Compound	Space group	Theory	Compression modulus [GPa]
FeRh6In3	P21/m	r²SCAN	186
GeSi2O6	#15	GGA-PBEsol	12